Simulation summary

## ordered In₀.₂Ga₀.₈Sb [R3m], Cu substitutional on In (Cu(In))
r²SCAN+rVV10, against HSE06's band edges results
acceptor charge transition level referenced to the VBM: 0.07 eV
deepest defect transition level, from the nearer of the VBM and CBM: 0.07 eV

## SnNbO₄ [Cm], interstitial Se (Seᵢ)
r²SCAN, against HSE06's band edges results
acceptor charge transition level referenced to the VBM: 1.35 eV
deepest defect transition level, from the nearer of the VBM and CBM: 0.55 eV

## AgBS₂ [I4̄2d], Mg substitutional on B (Mg(B))
a hydrogen-like model (on r²SCAN's band mass) results
remark: a hydrogen-like estimate
acceptor charge transition level referenced to the VBM: 0.13 eV
deepest defect transition level, from the nearer of the VBM and CBM: 0.13 eV

## 3R-MoSe₂ [R3m], Nb substitutional on Mo (Nb(Mo))
a hydrogen-like model (on r²SCAN+rVV10's band mass) results
remark: a hydrogen-like estimate
acceptor charge transition level referenced to the VBM: 0.08 eV
deepest defect transition level, from the nearer of the VBM and CBM: 0.08 eV